DFT results

## pristine Ti(0001), surface Ti atom (bonded to 10 Ti, and to 2 C, 2 O and Mo of the adsorbate; 0.1 Å below the adsorbate-free surface's top heavy atom) beside reacted Mo(CO)6 (split into C4MoO4 (on Ti), C (on Ti), O (on Ti) and CO (on Ti)), adsorbed at an areal density of 0.84/nm²
r²SCAN+rVV10 results
remark: other products may be lower
d(Ti–Mo_ads): 2.62 Å